Formula  Symmetry  System  Theory  Static dielectric constant κ
Al3PAs2  P3m1  -  DFT-PBEsol  11
CdBe3S2Se2  No. 160  at the lattice parameters of Be3ZnS2Se2  DFT-r2SCAN  8
LiNbO2 (lithium niobite)  No. 194  uniaxial strain ∥ [11-20]: -1%  r2SCAN+D3(BJ)-ATM  14
C-type lutetium pyrosilicate  -  -  r2SCAN+D3(BJ)-ATM  8